Sn-for-Si substitution in the near-interface region of SiO2 on polar-oriented 4H-SiC, 1.2 Å into the amorphous SiO2 from interface 2, the C face, (000-1), of 4H-SiC against SiO2, at a site bonded to 1 C + 3 O / hybrid DFT (HSE06) (remark: one site in one model; includes a wider rearrangement of the stack; its depth differs with its charge; this method missed its lab check) / trap energy E_T − E_V for the 0/-1 transition, with E_V of 4H-SiC 2.50 eV / 0/-1 transition level below the CBM of 4H-SiC 0.64 eV / (0/-1) charge transition level above the VBM of amorphous SiO2 4.80 eV / thermodynamic transition level (0/-1), energy below the conduction band minimum of amorphous SiO2 2.68 eV / trap energy E_T − E_V for the -1/-2 transition, with E_V of 4H-SiC 2.83 eV / -1/-2 transition level below the CBM of 4H-SiC 0.31 eV
monoclinic HfO2 (P2_1/c), defect pair of a scandium atom occupying a hafnium lattice site and interstitial hydrogen (Sc_Hf–H_i), charge -1, spin 1/2, about C1 symmetry, nucleus: Sc with 7 O at 2.10 to 2.23 Å and 1 H at 2.38 Å, part of the defect, 4.14 Å from the atom with the most spin / r2SCAN on HSE06 geometries (remark: this charge is never the stable one) / atomic spin population (Voronoi partitioning) 0.016 electrons
a shorted capacitor of polar (Pca21) ZrO2 (001) between W(110) electrodes, 8 cation planes thick, bcc W strained to fit the film, abrupt single-domain model, polarization counted from cubic fluorite, with 1/2 O added for each outermost cation at its top interface, polarized away from the top interface, planes counted from the interface that the polarization points away from / r2SCAN+rVV10 (remark: not checked against measurements) / plane-resolved DOS at E = E_F in cation plane no. 7 0.0080 per eV per cation / plane-resolved DOS at E = E_F in cation plane no. 8 0.20 per eV per cation
c-Si, defect pair of a substitutional aluminum atom and interstitial nickel (Al_Si–Ni_i), charge -1, atom: Si with 3 Si at 2.34 to 2.38 Å, 1 Ni at 2.37 Å and 1 Al at 2.48 Å, 2.4 Å from the defect / HSE06 ΔSCF on r2SCAN geometries (remark: such values missed their lab check; one k-point can split like atoms by about 0.3 eV; the frozen core may make Si's shifts 10 to 20% too large) / Si 2p XPS chemical shift relative to the defect-free host -0.75 eV
encounter complex for gas-phase conversion of Hf(CH3)Cl3 and Al(CH3)3 into Hf(CH3)2Cl2 and Al(CH3)2Cl by ligand exchange, spin multiplicity 1 / ωB97X-D3(BJ) / order of the additional carbon-aluminum bond between the two reacting species from Mayer analysis 0.74 / total Hirshfeld charge of the reactant 1 fragment -0.13 e
a-In-Ga-O (cation ratio In:Ga = 1:2), Ga atom (bonded to 5 O; to 4 O without the defect; 3.85 Å from the defect) at an O vacancy holding one H (charge +1; as H on metal; the missing O was bonded to 3 Ga; nearest metals Ga at 1.7 Å, Ga at 1.9 Å, Ga at 2.2 Å, In at 3.2 Å and Ga at 3.7 Å) / HSE06 on r2SCAN geometries (remark: such values missed their lab check; a learned potential made the glass; includes a lasting rearrangement of the glass) / ⁷¹Ga QCC (C_Q) -15.5 MHz
the aqueous oxidation of the Si-Ge bond of Si(OH)F2-GeH3 (a cluster model of SiGe) by peracetic acid, 3 further explicit waters, etchant at 1 mol/L, multistep oxidation / PBE0-D3(BJ)/SMD//B3LYP-D4 (remark: this method missed its lab check; ωB97M-V's barriers for Ge and SiGe are far above those from measured etch rates) / ΔG‡(25 °C, largest rise from reactants or any earlier minimum) 48.4 kJ/mol / log10 of the per-bond transition state theory rate in s⁻¹ at 25 °C in 1 M etchant 4.3
Si0.5Ge0.5(001)/SiO2 interface with Si0.5Ge0.5 pseudomorphically strained to Si, Si dangling bond (backed by two Si and one Ge, a centre of the Pb family) with P in place of the Si near the interface, distance from interface 1 into the Si0.5Ge0.5: 0.9 Å / HISS (remark: one site in one model; shallow levels aren't counted) / lowest-energy charge state over the entire Si0.5Ge0.5 bandgap 0.00 e
cubic ordered Mg0.75Cd0.25Te (P-43m), arsenic atom occupying a magnesium lattice site (As_Mg), alloy with ordered site occupancies / hybrid DFT (HSE06) (remark: this charge state isn't settled) / nearest-neighbor As-Te distance (charge state +2) 2.71 Å / As off-site displacement, q = +2 0.01 Å
the reaction Cu(P(CH3)3)(Cp)* → Cu(Cp)* + P(CH3)3* on Cu(111) / harmonic transition-state theory on r2SCAN+rVV10//rev-vdW-DF2 (remark: the same calculation in rev-vdW-DF2 missed its lab check on barriers) / log10 k_f(200 °C) in s⁻¹ 7.0 / log10 k_f(300 °C) in s⁻¹ 7.9 / log10 k_f(400 °C) in s⁻¹ 8.4 / log10 of the reverse reaction rate per site in s⁻¹ at unit coverages and 300 °C 5.9 / common logarithm of the reaction probability per molecule striking the surface from the gas at 300 °C 0.0
a single Au adatom on Ru(0001) under 1.5% of biaxial tension / r2SCAN+rVV10 (remark: the program warned about an electronic state) / d_min(adatom–Ru) at the saddle point of the lowest-energy hopping path 2.61 Å / saddle-point height over the outermost atom of the clean surface, lowest-energy hopping path 2.18 Å / Bader charge at the transition state of the lowest-barrier hop -0.28 e / size of the adatom's Hirshfeld spin moment at the activated state of the easiest hop 0.00 μB
gaseous AsMe2(NiPr2), name: (diisopropylamino)dimethylarsine / G0W0@ωB97X-D3(BJ)//ωB97X-D3(BJ) / negative of the energy of occupied level 13 relative to vacuum, counted from the highest, degenerate levels grouped 17.1 eV / negative of the energy of occupied level 14 relative to vacuum, counted from the highest, degenerate levels grouped 18.9 eV / negative of the energy of occupied level 15 relative to vacuum, counted from the highest, degenerate levels grouped 19.7 eV
hexagonal IrAl3 (P6_3/mmc), suspended 0.63 nm diameter [0001]-oriented nanowire, 16 atoms per unit cell, composition Al12Ir4, T = 300 K, transport along the wire axis / PBEsol + non-self-consistent spin-orbit coupling on rescaled r2SCAN geometries (remark: not checked against measurements; partly reconstructed from the ideal cut; very sensitive to the Fermi level) / G_ball 1.54 G₀ / ballistic electrical conductance divided by cross-section area 0.378 ×10¹⁵ S/m² / ballistic conductance per unit area normalised by its bulk value 1.00 / (σ/τ)/(σ/τ)_bulk at equal constant τ 0.747
the aqueous conversion of [Cu(NH3)4(H2O)]³⁺ (square pyramidal, singlet) to [Cu(NH3)4(H2O)2]³⁺ (octahedral, triplet), balanced by liquid water / PBE0-D3(BJ)/SMD//B3LYP-D4 with no outer waters (remark: not checked against measurements) / change in standard Gibbs free energy at 25 °C 21.4 kJ/mol
bare ZrN(100) surface, ordered monolayer of the carboxylic acid C19H38O2 (R-COOH → RCOO* + ½ H2, R = octadecyl), areal density 3.18 nm⁻², 1-molecule supercell / rev-vdW-DF2 / N_gauche in the tails 0 per cell / mean number of adsorbate–substrate bonds 2 per molecule / mean bond length between adsorbate O and surface Zr 2.21 Å
out-diffusion of nitrogen at the (111) face of molybdenum, subsurface (up to 2.15 Å deep) → surface, most stable site of each, for the weakest-bound N at 9.7 atoms/nm² (5/cell), others still adsorbed / BEEF-vdW + harmonic transition-state theory on rescaled rev-vdW-DF2 geometries and vibrations (remark: not checked against measurements; the layer reconstructs the surface, and other reconstructions may be lower; metastable, as a structure with one of the layer's atoms under the surface lies lower; a whole plane shifted sideways, so it may depend on the slab's size; rough, as the saddle is mainly a motion of other atoms; the saddle leads to a state with another adatom moved) / log₁₀ rate constant (s⁻¹) at 200 °C 1.1 / log₁₀ rate constant (s⁻¹) at 300 °C 3.2 / log₁₀ rate constant (s⁻¹) at 400 °C 4.7